Computed values

We ran DFT-HSE06 on monoclinic BiSb$_3$In$_4$O$_{12}$ (Pm, monoclinic) and found that its mixing energy relative to BiInO$_3$ and SbInO$_3$ in the Pnma structure is 3.439 meV/atom. When Cu3AsSe3S (R3m) (at 1 GPa) is calculated with DFT-PBEsol, the electronic density of states near the Fermi level (within about 0.2 eV) is 0.388 states/eV per atom. When orthorhombic FeAlF$_5$ (Immm, orthorhombic) is calculated with DFT-HSE06, the lowest Γ-point phonon frequency excluding acoustic modes (imaginary reported as negative) is 53.33 cm⁻¹. When cubic Co$_3$Ni (Pm-3m, cubic) (6 GPa) is calculated with DFT-HSE06, the lowest Γ-point phonon frequency excluding acoustic modes (imaginary reported as negative) is 201.7 cm⁻¹. We ran RS-DDH on cubic zinc peroxide (+3% biaxial (001) strain at constant perpendicular cell length) and found that its calculated direct band gap is 5.232 eV. When tetragonal CaNiRuSi$_2$ (I-4m2, tetragonal) is calculated with DFT-PBEsol, the lowest Γ-point phonon frequency excluding acoustic modes (imaginary reported as negative) is 194.2 cm⁻¹. We ran DFT-HSE06 on orthorhombic BaMg$_2$O$_3$ (Immm, orthorhombic) ((100)-plane biaxial strain: +0.8%) and found that its calculated direct band gap is 4.890 eV. We ran DFT-r2SCAN on NiPt3Si8 (Pm-3m) (remark: without LO-TO splitting) and found that its highest optical phonon frequency at Γ is 416 cm⁻¹.